Computed values

formula & symmetry & theory & shear modulus G [GPa] & Young's modulus [GPa] \\
\hline
DyNi₄Th & Pmmm & r2SCAN & 17 & 47 \\
Ba₂MgO₆Se & Fm3̄m & r2SCAN & 80 & 200 \\
Pd4TlAs3 & Imm2 & r2SCAN & 28 & 76.6 \\
Mg3V2O8 & Cmce & r2SCAN+rVV10 & 72 & 180 \\
NaCaFe2Si4O12 & P1 & r2SCAN+U & 65 & 164 \\
wolframite-type magnesium wolframate & P2/c & r2SCAN+rVV10 & 71 & 184 \\
AlSi₂Th₂ & Immm & r2SCAN & 59 & 148 \\
Ba₂CoH₆ & Fm3̄m & r2SCAN & 22 & 57 \\
MoNbO₄ & Cmmm & r2SCAN & 77 & 207 \\
L21 Fe₂SiV & - & r2SCAN & 132 & 326 \\
CsOPS₂ & Pnna & r2SCAN+rVV10 & 10 & 25 \\
OSn₃Zr₅ & P6₃/mcm & PBEsol & 72 & 183 \\
Ge₂RhY₃ & Pnma & r2SCAN & 40 & 103 \\
Ga₂SiTe & I4̄2d & r2SCAN+rVV10 & 36 & 89 \\
Ba3In(BO3)3 & R-3 & r2SCAN & 41 & 106 \\
Sr4OCl6 & P63mc & r2SCAN & 16 & 42 \\